The recoil ejection of HfCl from the surface of surface of amorphous HfO₂, initially bare, where 2.5 O per nm² are each replaced by 2 Cl (HfCl (bridging ligands included) given a 19.79 eV kick normal to and out of the surface, 3 Hf-O, 3 Hf-Cl and 1 Cl-Hf bonds to the surface, Hf lying 3.63 Å below the top atom, 1.19 nm² lateral cell, 0 K, one MD run) was studied in r²SCAN molecular dynamics (remark: may be off, as the trajectory didn't conserve energy well; a learned potential made the glass), where its PE gain (t = 13.94 fs) equals 2.48 eV, its PE gain (t = 25.82 fs) equals 5.14 eV, its PE gain (t = 40.99 fs) equals 7.57 eV, its PE gain (t = 58.67 fs) equals 9.22 eV, its PE gain (t = 79.24 fs) equals 10.22 eV and its PE gain (t = 103.26 fs) equals 10.91 eV.
MoH2Cp2 adsorbed on Si-terminated tetragonal MoSi2(112) precovered with 4.8 CH3 per nm² (periodic surface cell of 1.65 square nanometres) was studied in r²SCAN+rVV10//rev-vdW-DF2 (remark: the same calculation in rev-vdW-DF2 missed its lab check on clean surfaces), where its surface binding energy of the adsorbate, Eb (negative if bound) equals -0.50 eV.